Calculations on platinum substituting for indium in ordered In0.25Al0.75P (space group P-43m, No. 215) (chemically ordered alloy) with DD-RSH-CAM yield a nearest-neighbor Pt-P distance (charge state -1) of 2.36 Å, an off-center distance of the Pt dopant, charge state -1 of 0.17 Å, a nearest-neighbor Pt-P distance (charge state -2) of 2.36 Å and an off-center distance of the Pt dopant, charge state -2 of 0.01 Å.